First-principles data

We ran r2SCAN+SOC on cobalt disilicide (CoSi₂) [P4/mmm] and found that its density of states within about 0.2 eV of the Fermi energy is 0.428 states/eV per atom, its largest single-site spin moment (m_max) is 0.478 Bohr magnetons and its maximum absolute local orbital moment is 0.017 Bohr magnetons.
We ran r²SCAN on Cd₄Zn₂Se₂Te₃S [P1] (remark: without LO-TO splitting) and found that its top zone-centre optical mode is 279 1/cm.
We ran MACE-MPA-0 (machine-learned potential) on Zr4NiGa [I422] and found that its isotropic shear modulus μ (Hill approximation) is 32.07 GPa, its polycrystalline Young's modulus (Hill) is 87.03 GPa, its C11 is 139.2 GPa, its C12 is 97.47 GPa, its C13 is 76.98 GPa and its C33 is 134.1 GPa.
We ran SevenNet-0+D3(BJ) (machine-learned potential) on RbCsS [P4/nmm] and found that its isotropic shear modulus μ (Hill approximation) is 5.42 GPa, its polycrystalline Young's modulus (Hill) is 14.57 GPa, its C11 is 19.57 GPa, its C12 is 13.75 GPa, its C13 is 9.81 GPa and its C33 is 36.90 GPa.